Calculated properties

Formula & Symmetry & Functional & Remark & Formation energy [eV/atom] & observed \\
\hline
K5AuIBr3 & Cm & PET-OMAD-S (machine-learned potential) & - & -1.42 & - \\
MgZn$_{4}$S$_{3}$Se$_{2}$ & No. 160 & WC & doubtful: it includes the strain energy of another functional's geometry & -0.83 & - \\
CsCl-type ScCo & - & r²SCAN & - & -0.32 & - \\
Cd$_{5}$Se$_{2}$Te$_{3}$ & No. 160 & GGA-PBEsol & - & -0.43 & - \\
Li$_{2}$Al$_{2}$SeS$_{3}$ & No. 5 & optB88-vdW & - & -1.46 & - \\
Mg$_{3}$Zn$_{4}$Te$_{7}$ & No. 160 & r²SCAN+D3(BJ) & doubtful: it includes the strain energy of another functional's geometry & -0.73 & - \\
BeHgCdSe$_{3}$ & No. 44 & r²SCAN & - & -0.58 & - \\
marcasite-type NiSb$_{2}$ & - & PET-OMat-S (machine-learned potential) & - & -0.19 & formation enthalpy -74.1 kJ/mol (ε) \\
Ga3NP2 & C222 & HSE & - & -0.34 & - \\
Ta$_{2}$Mo$_{2}$CN$_{3}$ & No. 25 & OFR2 & doubtful: it includes the strain energy of another functional's geometry & -0.76 & - \\
ScPdGe & No. 189 & GGA-PBEsol & - & -1.00 & - \\
Sr$_{4}$SnSe$_{5}$ & No. 166 & r²SCAN & - & -1.97 & - \\
InAl$_{3}$N$_{3}$Sb & No. 6 & optB88-vdW & doubtful: it includes the strain energy of another functional's geometry & -0.72 & - \\
KFe$_{2}$IO$_{6}$ & No. 146 & r²SCAN & - & -1.23 & - \\
Nb2Cu3Ag & P-6m2 & MACE-MPA-0 (machine-learned potential) & - & 0.13 & - \\
CuV2O4 & Fd-3m & DFT-LDA & not the ground state; doubtful: it includes the strain energy of another functional's geometry & -2.16 & - \\